When the reaction SiHCl3(g) → SiHCl2* + Cl* (dissociative adsorption) at neighbouring atoms of two dimers in one row (bare Si and bare Si) on otherwise hydrogen-covered silicon (001)-(2×1) surface (surface supercell of 2.36 nm²) is calculated with r2SCAN+rVV10, the d(Si–Si) at the TS (bond formed) is 2.77 Å, the d(Cl–Si) at the TS (bond formed) is 3.41 Å, the R(Si-Cl) in the transition-state geometry, bond broken is 2.09 Å and the lower bound on the TS imaginary frequency is 52 cm⁻¹.